Calculated properties

BaSc$_{2}$Se$_{4}$ [#62] was studied in the study of doping limits (r2SCAN, against HSE06's band edges), where its p-type dopability limit above the valence band edge equals -0.49 eV and its n-type doping limit (E$_{CBM}$ − E$_{F}$) equals -0.55 eV.
Si$_{9}$P$_{4}$S$_{12}$ [#217] was studied in the study of doping limits (r2SCAN, against HSE06's band edges), where its p-type dopability limit above the valence band edge equals 1.04 eV and its n-type doping limit (E$_{CBM}$ − E$_{F}$) equals 0.43 eV.
Within the study of doping limits (r2SCAN+rVV10, against HSE06's band edges), La$_{2}$HfTe$_{5}$ [#62] is found to have a p-type dopability limit above the valence band edge of -0.31 eV and an n-type doping limit (E$_{CBM}$ − E$_{F}$) of -0.29 eV.
Dy6PtCl10 [P-1] was studied in the study of doping limits (r2SCAN+rVV10, against HSE06's band edges), where its p-type dopability limit above the valence band edge equals -0.76 eV.